Computed values

## breakdown of RhCl(CO)2* into RhCl(CO)* and CO* on an Rh(211) surface carrying a preadsorbed O layer of 7.5 atoms per nm², supercell area of 1.07 nm²
harmonic transition-state theory on RPBE//rev-vdW-DF2 results
remark: the barrier may be too high, as the path starts above the reactants' lowest state; the layer rearranges into a higher form than its reference, and a lower one may exist; may be too fast, as any rise to the separated fragments isn't counted
log10 of the reaction probability per collision from the gas (300 °C, if the layer doesn't block it): -2.3